DFT results

We ran r2SCAN on HSE06 geometries on the oxygen-oxygen pair (O_i–O_i) in low quartz (silicon dioxide) (charge 0, spin 1, about C1 symmetry, nucleus: O with 2 Si at 1.60 to 1.61 Å, 2.47 Å from the atom with the most spin) (remark: in a test radical the isotropic part was over 25% off the all-electron value) and found that its isotropic ¹⁷O hyperfine coupling a is 2.17 MHz and its axial ¹⁷O hyperfine coupling b (A∥ = a + 2b) is 0.39 MHz. When carbon replacing oxygen in monoclinic hafnia (#14) (charge +3, spin 1/2, on the O site with 3 Hf at a mean 2.08 Å, about C1 symmetry, nucleus: O with 4 Hf at 2.12 to 2.28 Å, 2.52 Å from the atom with the most spin) is calculated with HSE06 hybrid DFT, the isotropic ¹⁷O hyperfine coupling a is -13.1 MHz, the axial ¹⁷O hyperfine coupling b (A∥ = a + 2b) is -3.37 MHz, the quadrupole coupling eQVzz/h of ¹⁷O is -1.07 MHz, the field-gradient asymmetry η is 0.48, the net spin on the atom (in its Voronoi cell) is 0.025 electrons and the net s spin on the atom (in its PAW sphere) is 0.002 electrons.